Formula; Symmetry; System; Theory; Result
La₂Cu₂Ga; C2/m; -; r²SCAN; density of states N(E) averaged over approximately EF ± 0.4 eV 0.805 states/eV per atom
ScNbPd14; P4/mmm; Li substituting for Pd (site 2 of 5), 1 in 28; r²SCAN; substitution energy -1.10 eV
Sr₂MgSb₂; Cmc2₁; (100) slab, 7.1-Å-thick slab; HSE06; surface formation energy 0.79 J/m2
InAl₅N₅As; P3m1; Si at the N position (Si_N) (site 1 of 5), 1 out of 15; vdW-DF3-opt1; density of states N(E) averaged over approximately EF ± 0.4 eV 0.072 states/eV per atom
indium arsenate; Cmcm; -; r²SCAN; "lattice parameter a 5.586 Å; length of lattice vector b 8.201 Å; c lattice constant 6.863 Å"
Rb2CdSnCl6; R-3; (10-10) surface, 6.6 Å film; GGA-PBEsol; electron affinity χ 3.10 eV
CaGeSeO6; P312; (11-20) surface, 7.3 Å film; HSE06; electron affinity χ 4.17 eV
V₇Ru; I4/mmm; -; PET-OMat-S (machine-learned potential); E_form -0.17 eV/atom
VPt₇; I4/mmm; (100) slab, 3.9-Å-thick slab; PET-OMat-S (machine-learned potential); surface formation energy 1.95 J/m2
IrRhCoAl₃; P4mm; -; r²SCAN+rVV10; "density of states N(E) averaged over approximately EF ± 0.2 eV 0.204 states/eV per atom; spin polarisation near the Fermi level 42.14 %; largest atomic spin magnetic moment 0.681 Bohr magnetons"
InAlPSb; Cc; (010) surface, 8.5 Å film; GW (G₀W₀@r²SCAN); computed minimum direct band gap 2.390 eV
ordered Sc₀.₃₇₅Ga₀.₁₂₅Al₀.₅N; Cm; -; HISS; "computed largest eigenvalue gap in the neighborhood of the Fermi level 5.283 eV; computed energy separation between the highest filled and lowest empty states 5.283 eV"
MgYSc; P4/nmm; (100) slab, 8.4-Å-thick slab; GGA-PBEsol; surface formation energy 1.16 J/m2
YRhPO; P4/nmm; (101) slab, 10.5-Å-thick slab; PBEsol+DMFT; "maximum long-time d-shell magnetic moment in the paramagnetic phase 0.039 Bohr magnetons; max. d-shell μ_inst 1.201 Bohr magnetons; ratio of the quasiparticle effective mass to the band mass 1.039"
Sr₂Ag₃ZnAl₄; P4̄m2; -; GGA-PBEsol; B0 65 GPa
Ca₃Sn; P6₃/mmc; (101̄1) slab, 8.2-Å-thick slab; r²SCAN+SOC; density of states N(E) averaged over approximately EF ± 0.2 eV 0.911 states/eV per atom